Crystal; Case; Theory; Remark; I-H distance in the transition state (breaking bond) [Å]; Magnitude of the transition state's imaginary frequency (rigid slab) [cm-1]; Net Bader charge on the adsorbate in the transition state [e]; Zero-point correction to the forward barrier [eV]
reaction HI* → H* + I* on Al/Ni-terminated NiAl(110) precovered with 10.7 O per nm²; simulation cell of 0.94 nm² in the surface plane; rev-vdW-DF2; "the surface itself rearranges; the saddle is mainly another motion than the bond's breaking"; 1.64; 181; 0.03; -0.03